First-principles data

[PBEsol on HSE06 geometries] zinc-blende GaP in F-43m, interstitial Ga, charge 0, spin 1/2, about Cs symmetry, nucleus: P with 4 Ga at 2.30 to 2.38 Å, 2.3 Å from the atom with the most spin (remark: this charge is never the stable one; the state is in doubt): integrated spin magnetization in the atom's Voronoi volume = 0.059 electrons
[r²SCAN on HSE06 geometries] α-quartz SiO2 in P3221, interstitial C, charge +1, spin 1/2, about C1 symmetry, nucleus: C with 1 O at 1.17 Å and 2 Si at 1.97 to 2.00 Å, part of the defect, 1.17 Å from the atom with the most spin (remark: a lower, rearranged state exists): integrated spin magnetization in the atom's Voronoi volume = 0.215 electrons
[hybrid DFT (HSE06)] 4H-silicon carbide, O interstitial (Oᵢ), 4H polytype, charge -1, spin 1/2, about Cs symmetry, nucleus: Si with 4 C at 1.87 to 1.89 Å, 2.73 Å from the atom with the most spin, mean of 2 alike (remark: this charge is never the stable one; probably depends on the cell's size): integrated spin magnetization in the atom's Voronoi volume = 0.055 electrons, s contribution to the site's PAW-sphere spin magnetisation = 0.002 electrons, p contribution to the site's PAW-sphere spin magnetisation = 0.004 electrons, d-projected spin magnetization within the atom's PAW sphere = 0.011 electrons
[DD-PBE0 on HSE06 geometries] diamond cubic Si in Fd-3m, interstitial Ru, charge 0, spin 1, about Td symmetry, nucleus: Si with 4 Si at 2.36 Å, 6.08 Å from the atom with the most spin, mean of 24 alike: integrated spin magnetization in the atom's Voronoi volume = 0.004 electrons
[PBEsol on HSE06 geometries] monoclinic hafnium oxide in P2₁/c, Ti interstitial (Tiᵢ), charge +1, spin 1/2, about Ci symmetry, nucleus: Hf with 7 O at 2.05 to 2.24 Å, 2.96 Å from the atom with the most spin, mean of 2 alike: integrated spin magnetization in the atom's Voronoi volume = 0.057 electrons
[r²SCAN on HSE06 geometries] zinc-blende Si₀.₅Ge₀.₅, vacancy–H complex (V_Si–Hᵢ), an ordered alloy, charge 0, spin 1/2, about Cs symmetry, nucleus: Si with 4 Ge at 2.39 to 2.42 Å, 5.96 Å from the atom with the most spin, mean of 2 alike: integrated spin magnetization in the atom's Voronoi volume = 0.029 electrons
[r²SCAN on HSE06 geometries] β-Si3N4 in P63/m, interstitial Ta, charge -2, spin 1/2, about C1 symmetry, nucleus: Si with 4 N at 1.80 to 1.95 Å and 1 Ta at 2.46 Å, 2.46 Å from the atom with the most spin (remark: a lower, rearranged state exists): integrated spin magnetization in the atom's Voronoi volume = 0.009 electrons
[hybrid DFT (HSE06)] α-alumina in R-3c, Fe at the Al position (Fe_Al), charge +2, spin 3/2, about C3 symmetry, nucleus: Fe with 6 O at 1.80 to 1.91 Å, part of the defect and with the most spin: integrated spin magnetization in the atom's Voronoi volume = 2.839 electrons, s contribution to the site's PAW-sphere spin magnetisation = 0.015 electrons, p contribution to the site's PAW-sphere spin magnetisation = 0.033 electrons, d-projected spin magnetization within the atom's PAW sphere = 2.774 electrons
[DD-PBE0 on HSE06 geometries] diamond-cubic Ge in Fd-3m, N on Ge's site, at the measured lattice, charge 0, spin 1/2, about C3v symmetry, nucleus: Ge with 4 Ge at 2.45 to 2.46 Å, 8.26 Å from the atom with the most spin, mean of 6 alike (remark: probably depends on the cell's size; sensitive to the k-mesh): integrated spin magnetization in the atom's Voronoi volume = 0.007 electrons
[DD-PBE0 on HSE06 geometries] zinc-blende gallium arsenide, As antisite on the Ga site (As_Ga), charge +1, spin 1/2, about Td symmetry, nucleus: Ga with 4 As at 2.45 to 2.46 Å, 4.7 Å from the atom with the most spin, mean of 6 alike: integrated spin magnetization in the atom's Voronoi volume = 0.000 electrons